Simulation summary

We ran r²SCAN on C on Si's site next to interstitial H in 4H-SiC in P63mc (4H polytype, charge +1, Cs symmetry, local vibrational mode: the 6th highest of 6, mostly of atoms other than the defect's H and C, in a phonon gap) and found that its share of the mode's kinetic energy (on a C 1.53 Å from the defect's C, the higher in share of 2 such) is 0.43, its share of the mode's kinetic energy (on a C 1.54 Å from the defect's C) is 0.19, its share of the mode's kinetic energy (on a C 1.53 Å from the defect's C, the lower in share of 2 such) is 0.07 and its share of the mode's kinetic energy (on the defect's H) is 0.03.